Calculated properties

Within MACE-MPA-0 (machine-learned potential), TaIr$_{2}$Ga [I4/mmm, No. 139] is found to have a lowest zone-center optical phonon frequency (negative if imaginary) of 98.44 1/cm. Within DFT-LDA, Y$_{3}$Sb$_{2}$Te [P$\bar{3}$m1, No. 164] is found to have a lowest zone-center optical phonon frequency (negative if imaginary) of 85.79 1/cm. Rb$_{2}$AuCuSe$_{2}$ [C2/m, No. 12] (uniaxial [001] strain of -1%) was studied in DFT (PBEsol), where its lowest zone-center optical phonon frequency (negative if imaginary) equals 25.06 1/cm, its one-third of the trace of the high-frequency dielectric tensor equals 5.200 and its mean long-wavelength refractive index equals 2.280. Within SG4, Y$_{3}$InO [Pm$\bar{3}$m, No. 221] is found to have a lowest zone-center optical phonon frequency (negative if imaginary) of 115.3 1/cm. Within PET-OMat-S (machine-learned potential), ordered CdSe$_{0.5}$Te$_{0.5}$ [R$\bar{3}$m, No. 166] is found to have a lowest zone-center optical phonon frequency (negative if imaginary) of -33.77 1/cm. Within PET-MAD-S 1.6 (machine-learned potential), Bi$_{2}$O$_{2}$Se [I4/mmm, No. 139] ([001]–[110] shear strain: +4.5%) is found to have a lowest zone-center optical phonon frequency (negative if imaginary) of 42.97 1/cm. ordered CuIn$_{0.5}$Ga$_{0.5}$S$_{2}$ [I$\bar{4}$, No. 82] (uniaxial [110] strain of +1.5%) was studied in DFT (r2SCAN), where its lowest zone-center optical phonon frequency (negative if imaginary) equals 74.43 1/cm. Within DFT (PBEsol), MgLa$_{3}$Y$_{2}$ [P4/mmm, No. 123] is found to have a lowest zone-center optical phonon frequency (negative if imaginary) of 50.53 1/cm.